First-principles data

* tetragonal PdIrGe [P4/nmm, tetragonal]: PET-MAD-S 1.6 (machine-learned potential) bulk elastic modulus 169 GPa